First-principles data

amorphous Si76Al17Zr7 oxynitride with 73% N; r2SCAN+rVV10 (remark: a learned potential made the glass); density ρ: 3.203 g/cm³; Young's modulus E: 199.023 GPa; cation coordination number (mean): 4.142; average bond length: 1.789 Å; formation energy per atom: -1.615 eV atom⁻¹
Al₁₉.₅Y₉.₉Hf₆.₉Ti₁.₉O₆₁.₈ glass; r2SCAN+rVV10 (remark: a learned potential made the glass); density ρ: 5.261 g/cm³; Young's modulus E: 153.917 GPa; cation coordination number (mean): 5.568; average bond length: 2.043 Å; formation energy per atom: -3.519 eV atom⁻¹
Zn₃₆.₄Ga₁₀.₉O₅₂.₇ glass; r2SCAN+rVV10 (remark: a learned potential made the glass); density ρ: 5.397 g/cm³; Young's modulus E: 92.847 GPa; cation coordination number (mean): 4.200; average bond length: 1.958 Å; formation energy per atom: -1.664 eV atom⁻¹
amorphous Si54B46 oxide; r2SCAN+rVV10 (remark: a learned potential made the glass); density ρ: 2.048 g/cm³; Young's modulus E: 40.694 GPa; cation coordination number (mean): 3.538; average bond length: 1.522 Å; formation energy per atom: -2.783 eV atom⁻¹
Al₃₁.₇B₁₂.₃O₃₅.₈N₂₀.₁ glass; r2SCAN+rVV10 (remark: a learned potential made the glass); density ρ: 2.872 g/cm³; Young's modulus E: 159.097 GPa; cation coordination number (mean): 3.977; average bond length: 1.754 Å; formation energy per atom: -2.324 eV atom⁻¹
amorphous Ni60N22Si9W9; DFT-r2SCAN (remark: a learned potential made the glass); density ρ: 8.63 g/cm³
amorphous Al50Ta30Si20 oxide; a learned potential; density ρ: 4.326 g/cm³; atomic number density ρ0: 72.812 atoms/nm³; mean coordination number (CN) of cations: 4.592
glassy zirconium-copper-aluminum (54 at.% Zr, 28 at.% Cu and 18 at.% Al); DFT-r2SCAN (remark: a learned potential made the glass); density ρ: 6.39 g/cm³
Hf₂₁.₇Mg₈.₃Ti₄.₃Si₁.₈O₆₃.₉ glass; r2SCAN+rVV10 (remark: a learned potential made the glass); density ρ: 7.441 g/cm³; Young's modulus E: 138.743 GPa; cation coordination number (mean): 5.879; average bond length: 2.055 Å; formation energy per atom: -3.508 eV atom⁻¹
germanium-silicon-selenium-sulfur glass (14 at.% Ge, 19 at.% Si, 31 at.% Se and 36 at.% S); r2SCAN+rVV10 (remark: a learned potential made the glass); density ρ: 2.888 g/cm³; Young's modulus E: 13.101 GPa; average coordination number: 2.643; average bond length: 2.246 Å; formation energy per atom: -0.408 eV atom⁻¹
Hf₃₂.₅Al₆.₂O₃₅.₆N₂₅.₈ glass; r2SCAN+rVV10 (remark: a learned potential made the glass); density ρ: 9.095 g/cm³; Young's modulus E: 161.972 GPa; cation coordination number (mean): 5.678; average bond length: 2.096 Å; formation energy per atom: -2.763 eV atom⁻¹
arsenic-antimony-selenium glass (19 at.% As, 23 at.% Sb and 58 at.% Se); r2SCAN+rVV10 (remark: a learned potential made the glass); density ρ: 4.829 g/cm³; Young's modulus E: 16.344 GPa; average coordination number: 2.497; average bond length: 2.555 Å; formation energy per atom: -0.112 eV atom⁻¹
Ta₂₄Y₄.₂Zr₁.₈O₇₀ glass; r2SCAN+rVV10 (remark: a learned potential made the glass); density ρ: 7.14 g/cm³
amorphous Sb21Si16Te56.7Se6.3; a learned potential; density ρ: 5.007 g/cm³; atomic number density ρ0: 28.080 atoms/nm³; average coordination number: 2.722
Si₃₂.₁Sr₇.₅O₃₇.₄N₂₂.₉ glass; r2SCAN+rVV10 (remark: a learned potential made the glass); density ρ: 3.081 g/cm³; Young's modulus E: 109.204 GPa; cation coordination number (mean): 4.517; average bond length: 1.958 Å; formation energy per atom: -2.279 eV atom⁻¹
indium-germanium-arsenic-selenium glass (18 at.% In, 10 at.% Ge, 27 at.% As and 45 at.% Se); r2SCAN+rVV10 (remark: a learned potential made the glass); density ρ: 5.047 g/cm³; Young's modulus E: 28.209 GPa; average coordination number: 3.133; average bond length: 2.565 Å; formation energy per atom: -0.248 eV atom⁻¹
amorphous Ge15P12Se73; r2SCAN+rVV10 (remark: a learned potential made the glass); density ρ: 4.04 g/cm³
amorphous Co55Fe31B14; DFT-r2SCAN (remark: a learned potential made the glass); density ρ: 8.11 g/cm³
Nb₁₉.₆La₁₂.₅O₆₇.₈ glass; r2SCAN+rVV10 (remark: a learned potential made the glass); density ρ: 5.158 g/cm³; Young's modulus E: 68.397 GPa; cation coordination number (mean): 6.297; average bond length: 2.219 Å; formation energy per atom: -3.236 eV atom⁻¹
germanium-selenium glass (49 at.% Ge and 51 at.% Se); r2SCAN+rVV10 (remark: a learned potential made the glass); density ρ: 4.76 g/cm³
amorphous Si72Y28 oxynitride with 54% N; r2SCAN+rVV10 (remark: a learned potential made the glass); density ρ: 3.693 g/cm³; Young's modulus E: 156.059 GPa; cation coordination number (mean): 4.732; average bond length: 1.969 Å; formation energy per atom: -2.161 eV atom⁻¹
Hf₂₈.₈Al₅.₅O₆₅.₈ glass; r2SCAN+rVV10 (remark: a learned potential made the glass); density ρ: 8.78 g/cm³
amorphous Zr76P14Si10; DFT-r2SCAN (remark: a learned potential made the glass); density ρ: 6.154 g/cm³; average coordination number: 11.95; average bond length: 3.095 Å; formation energy per atom: -0.561 eV atom⁻¹
Si₂₆.₁Al₈.₇O₆₅.₂ glass; r2SCAN+rVV10 (remark: a learned potential made the glass); density ρ: 2.30 g/cm³